DFT results

CdGa4Sb4Se in R3m, #160, (0001) plane strained biaxially by +0.8% by PBEsol → calculated E_gap 0.00 eV
Ga4GePb4S12 in P-421c, #114 by HSE06 → calculated E_gap 3.21 eV; vs expt.: band gap = 2.35 eV (tetragonal, approximate)
F6K2LaNa in I4/m, #87, (001) plane strained biaxially by +1.5% by PBEsol → calculated E_gap 6.13 eV
CrNi4Se8 in F-43m, #216 by r2SCAN (remark: not the ground state) → calculated E_gap 0.00 eV